Simulation summary

Formula	Symmetry	System	Method	Remark	Theoretical Eg (direct) [eV]	experimental value
PbBrI	#11	ε_biax = -1% in the (100) plane	DSH	-	3.844	-
KBrF2	P63/mmc	-	CAM-B3LYP+SOC	-	7.321	-
NaAgF2	#11	under uniaxial strain of +1% in the [100] direction	DD-RSH-CAM	-	6.144	-
ZrTi2Ni3Si3	#156	+3% biaxial strain parallel to (0001), zero out-of-plane strain	LC-ωPBE	-	5.618	-
hexagonal lanthanum sesquioxide	#164	+2.4% biaxial strain parallel to (10-10), zero out-of-plane strain	r2SCAN	-	4.353	La2O3 (C-form, Ia-3): optical gap 5.6 eV (film, onset of strong absorption, UV absorption edge)
GaAlB2N4	#38	ε_biax = -0.8% in the (001) plane	DD-PBE0	-	4.840	-
Al4PAs2Sb	#160	under uniaxial strain of +1% in the [0001] direction	PBE0	-	2.050	-
CsTaTeO6	P312	-	AK13	-	2.957	-
PbSn4Te5	#166	-	PBEsol	doubtful: the gap is so narrow that the bands may be crossed or inverted	0.101	-
HgZn3S4	#215	-	HSE06	-	2.408	-
MgCd2Te3	#36	under uniaxial strain of -1.5% in the [001] direction	HSE06	-	2.162	-
BaSrSeSO8	#156	ε_biax = +0.5% in the (10-10) plane	HSE06	-	6.189	-